First-principles data

1. polar orthorhombic (Pca21) Hf0.5Zr0.5O2 with La on 6.25% of the cation sites and compensating vacancies on 1.56% of the O sites, (001) film at +2% biaxial strain, one quasi-random Hf15Zr15La2O63 cell: r²SCAN+rVV10 (remark: not checked against measurements) computed band gap (counting any defect levels) 3.87 eV